| Formula | Theory | ΔHf [eV atom⁻¹] | observed |
|---|---|---|---|
| rock-salt YbAs | r2SCAN, corrected for spin-orbit coupling | -1.5 | formation enthalpy -61.8 kcal/mol (NaCl structure) |
| calcite-type VBO3 | r2SCAN+rVV10 | -2.7 | - |